crystal, space group, method, result
Ag3ReI2Cl6, C2/m, r2SCAN+rVV10, closest Re–Cl contact distance 2.32 Å; closest Ag–I contact distance 2.74 Å; closest Ag–Cl contact distance 2.81 Å
LaRhCN, P4/nmm, r2SCAN meta-GGA, closest C–N contact distance 1.37 Å; closest Rh–C contact distance 2.24 Å; closest La–N contact distance 2.56 Å
Li₃PmY₂S₆, C2/m, r2SCAN meta-GGA, closest Li–S contact distance 2.68 Å; closest Y–S contact distance 2.74 Å; closest Pm–S contact distance 2.80 Å
ordered Cs₁.₅K₀.₅TeO₃, P3̄m1, r2SCAN+rVV10, closest Te–O contact distance 1.86 Å; closest K–O contact distance 2.70 Å; closest Cs–O contact distance 3.07 Å
C₂HCl₅, P2₁/c, r2SCAN+rVV10, closest C–H contact distance 1.09 Å; nearest-neighbour C–C distance 1.55 Å; closest C–Cl contact distance 1.77 Å
ScB₉N, R3̄m, r2SCAN meta-GGA, closest B–N contact distance 1.51 Å; nearest-neighbour B–B distance 1.70 Å; closest Sc–N contact distance 2.18 Å
K₂CaPbSb₂, Ibam, r2SCAN+rVV10, closest Ca–Sb contact distance 3.14 Å; closest Pb–Sb contact distance 3.23 Å; closest K–Sb contact distance 3.56 Å
K₃BiCl₆, P2₁/c, r2SCAN+rVV10, closest Bi–Cl contact distance 2.71 Å; closest K–Cl contact distance 3.02 Å